Computed values

Ta₂N (ditantalum nitride) in P-31m, no. 162, solute Au atoms, chemical potentials bounded by the elemental phases or spontaneous vacancy formation, competing compounds not considered | PBEsol on r2SCAN geometries (remark: the same calculation in r2SCAN missed its lab check) | equilibrium activation energy for diffusion by the Ta vacancy mechanism, relative to its most stable site (Ta-rich limit): 6.19 eV | Q (V_Ta mechanism, equilibrium, N-rich, from the most stable site): 4.60 eV
TaC (tantalum carbide) in Fm-3m, no. 225, solute W atoms, chemical potentials bounded by the elemental phases or spontaneous vacancy formation, competing compounds not considered | optB86b-vdW on r2SCAN geometries (remark: the same calculation in r2SCAN missed its lab check) | equilibrium activation energy for diffusion by the Ta vacancy mechanism, relative to its most stable site (Ta-rich limit): 8.06 eV | Q (V_Ta mechanism, equilibrium, C-rich, from the most stable site): 7.46 eV
TaN (tantalum nitride) in P-6m2, no. 187, solute W atoms, chemical potentials bounded by the elemental phases or spontaneous vacancy formation, competing compounds not considered | optB86b-vdW on r2SCAN geometries (remark: the same calculation in r2SCAN missed its lab check) | equilibrium activation energy for diffusion by the Ta vacancy mechanism, relative to its most stable site (Ta-rich limit): 7.24 eV | Q (V_Ta mechanism, equilibrium, N-rich, from the most stable site): 4.57 eV